Calculated properties

amorphous InGaZnO4, O atom (bonded to 2 In and 1 Zn at 2.01 to 2.06 Å), defect-free, quenched sample 7 by DFT-r2SCAN (remark: such values missed their lab check; a learned potential made the glass) -> ¹⁷O quadrupole coupling constant (C_Q) 3.16 MHz, quadrupole asymmetry parameter η 0.18